1. a-Al2O3 with a surface OH coverage of 7.2 per nm², reaction C3H9OSi* + H* → C3H10OSi at a full inhibitor layer of (dimethylamino)trimethylsilane (bound by SiMe3(NMe2) + H* → SiC3H9* + C2H7N; 2.7 per nm²), 1.11 nm² of surface per supercell: transition-state theory on r2SCAN+rVV10 (remark: this method missed its lab check on layers' densities and losses; one patch of a glass that a learned potential made; the slab has a lower form) log10 of the desorption rate constant of the gaseous product in s⁻¹ at 250 °C 8.9
2. A-La2O3, lanthanum-vacancy-assisted migration of lanthanum-site yttrium, path: the lowest for long-range travel within one plane, charge -3: GGA-PBEsol (remark: an unconfirmed saddle; not checked against measurements) migration energy barrier 1.96 eV
3. NiF adspecies on the Si termination of NiSi2(111): r2SCAN+rVV10//rev-vdW-DF2 (remark: the same calculation in rev-vdW-DF2 missed its lab check) formation energy (reference species: Ni(s), HF(g), H2(g)) -0.18 eV
4. O + Ag system (two neutral atoms in free space), lowest state found, impact parameter b = 0, vs. Ecm: scalar-relativistic Hartree-Fock (remark: not checked against measurements) closest-approach distance at 1000 eV 0.4556 Å, closest-approach distance at 3000 eV 0.2953 Å
5. the reaction cyclo[CH2CH2CH2CH2CHCH]* → cyclo[CH2CH2CH2CHCHCH]* + H* on Mo(321): optB88-vdW//rev-vdW-DF2 (remark: not checked against measurements) reaction energy E_rxn, non-interacting separate adsorbates -0.77 eV
6. charge-compensated Y-doped tetragonal Hf0.5Zr0.5O2 (P42/nmc) with Y on 6.25% of cation sites and vacancies on 1.56% of O sites, epitaxial constraint: polar phase (001), biaxial strain -3%, orientation of lowest energy for this phase, 1 SQS, Hf15Zr15Y2O63: r²SCAN (remark: the same calculation in r2SCAN+rVV10 missed its lab check) total energy difference with respect to the Pca2_1 ferroelectric film -4.9 meV per formula unit
7. CoAl (space group Pm-3m), slip by [001] on (110), under 2% tensile biaxial strain in the plane: r²SCAN (remark: not checked against measurements) unstable stacking energy, atoms relaxed only perpendicular to the fault plane 2184 mJ/m², normalized displacement at the GSFE curve maximum, with atoms relaxed only normal to the fault plane 0.5, τ_max (relaxed only along the normal) 23.90 GPa
8. bare C54 TiSi2(001) surface, reaction MoO2Cl2 → MoOCl2* + O* at a full inhibitor layer of ethanol (bound by EtOH → C2H5O* + H*; 5.1 per nm²), in-plane cell area 1.57 nm², pressure of the gas 10 Pa: transition-state theory on r2SCAN+rVV10 (remark: not checked against measurements; from a constrained structure, not a true saddle; the inhibitors move aside, over an unknown barrier; the product can fall back, so it assumes a further step that takes 1 s; the slab has a lower form; the top may be a constrained point on the way into the layer; with estimated vibrations) log10 of the site-normalized net reaction rate in s⁻¹ at 250 °C, with competing channels neglected 1.0, log10 of the site-normalized net reaction rate in s⁻¹ at 400 °C, with competing channels neglected 0.5, log10 of the site-normalized net reaction rate in s⁻¹ at 550 °C, with competing channels neglected -1.5
9. wurtzite CdSe (space group P63mc), Sn on Se's site, with the pure elements as reservoirs: r2SCAN+rVV10 with HSE06 band edges (remark: not checked against measurements) formation energy ΔEf with the Fermi level at the center of the bandgap 3.50 eV, energetically most favorable charge state, Fermi level halfway between VBM and CBM 1 e
10. m-HfO2, point defect Cd_Hf, total spin moment of 1 μB in the -1 charge state and 0 μB in the -2 charge state: HSE (remark: one charge is never the lowest (negative U); the carrier changes its orbital on the way; the host also self-traps holes; such barriers missed their lab check, and real ones can be far lower) Eb (Marcus), hole capture, q = -2 0.00 eV
11. H-occupied O vacancy in amorphous In-Ga oxide with In:Ga = 2:1, defect charge state +1, H environment: 3 bonded In (1.89, 2.12, 2.44 Å), nearest O (2.75 Å): r²SCAN (remark: a learned potential made the glass; this method's wavenumbers just missed their lab check) ω_max of H (harmonic) 1354 1/cm, QB(H) -0.50 e
12. Au (space group #225), Y substituting for Au at an intrinsic stacking fault (ISF) on (111): r2SCAN (VASP) (remark: this method missed its lab check; no larger than its uncertainty) change in fault energy per 1% of sites, estimated for a dilute random solid solution 0.1 mJ/m²
13. the gas-phase ion-pair formation e⁻ + RhCp(thf) → RhCp⁻ + THF⁺ + e⁻, thf: tetrahydrofuran: r2SCAN-D4//ωB97X-D3(BJ) (remark: not checked against measurements) 0 K thermochemical threshold energy 9.03 eV
14. orthorhombic antipolar ZrO2 (space group No. 61, Pbca) containing silicon on 6.25% of its cation sites, epitaxial constraint: polar phase (001), biaxial strain +2%, orientation of lowest energy for this phase, 1 SQS, Zr30Si2O64: r2SCAN+rVV10 effective number of nearest neighbors of Si 3.9, average bond length of Si 1.675 Å, effective number of nearest neighbors of Zr 6.6, average bond length of Zr 2.158 Å, effective number of nearest neighbors of O 3.1, average bond length of O 2.094 Å
15. Al3Sc (space group #221), point defect La_Sc: r²SCAN q_Bader(La) 0.57 e, atomic magnetic moment of lanthanum 0.0 Bohr magnetons, relaxation volume ΔV_rel 17.7 Å^3, closest La-Al contact 2.98 Å
16. elementary step SiF3N(CH3)2* → N(CH3)2* + SiF3* on Si-terminated RhSi(011) in the MnP structure (b < a < c setting): harmonic transition-state theory on rev-vdW-DF2 (remark: this method missed its lab check on barriers) base-10 logarithm of the forward reaction rate constant in s⁻¹ at 200 °C 10.0, base-10 logarithm of the forward reaction rate constant in s⁻¹ at 300 °C 10.4, base-10 logarithm of the forward reaction rate constant in s⁻¹ at 400 °C 10.7, base-10 logarithm of the per-site reverse rate constant in s⁻¹ at 300 °C and unit coverages 3.7, log10 γ at 300 °C, γ = reaction probability per gas-surface collision -0.7